First-principles data

Crystal	Space group	Functional	Result
FeCu3Si6N6	P-31m	r2SCAN-L	ΔH_f 0.64 eV atom⁻¹
CN3Ti2V2	Cmmm	HSE06 hybrid DFT	volume per atom 9.0 Å³/atom